## InGa7Sb8 [No. 216]
GW (G0W0 from HSE06) results
quasiparticle weight at valence top: 0.78
quasiparticle weight at conduction bottom: 0.78
computed band gap with spin-orbit coupling: 0.49 eV

## Ag2MgGeSe4 [I-4]
GW (G0W0 from r²SCAN) results
quasiparticle weight at valence top: 0.76
quasiparticle weight at conduction bottom: 0.79

## CuPS3 [No. 136]
GW (G0W0 from r²SCAN) results
quasiparticle weight at valence top: 0.70
quasiparticle weight at conduction bottom: 0.75

## chalcopyrite CuGaTe2
GW (G0W0 from r²SCAN) results
quasiparticle weight at valence top: 0.73
quasiparticle weight at conduction bottom: 0.77

## Cu2MgSiSe4 [I-42m]
GW (G0W0 from r²SCAN) results
quasiparticle weight at valence top: 0.72
quasiparticle weight at conduction bottom: 0.79

## Ag2CdSnSe3S [No. 8]
GW (G0W0 from HSE06) results
quasiparticle weight at valence top: 0.76
quasiparticle weight at conduction bottom: 0.79

## chalcopyrite-type CuPN2
GW (G0W0 from r²SCAN) results
quasiparticle weight at valence top: 0.71
quasiparticle weight at conduction bottom: 0.80

## skutterudite IrSb3
GW (G0W0 from r²SCAN) results
quasiparticle weight at valence top: 0.76
quasiparticle weight at conduction bottom: 0.74